First-principles data

Crystal & Case & Functional & Remark & Segregation energy relative to a substitutional site in bulk WSi$_2$ (negative = favorable segregation) [eV] \\
\hline
P substitution for W at the (103)[010] symmetric tilt GB in C11b-type WSi$_2$ & solute replacing W at the GB plane, 1.00 nm² of boundary per solute atom & r²SCAN & not checked against measurements & -0.91 \\
S substituting for Si at the coincidence interface of tetragonal WSi2(110) with N-terminated TiN(111) & substituting for Si on the interface plane, one solute atom per 0.71 nm², matched at 4:9 surface cells, rotated by 0.2°, TiN strained by 1.2% and 0.4% & r²SCAN & not checked against measurements; an idealized interface, with no sites tried inside the TiN & -1.54 \\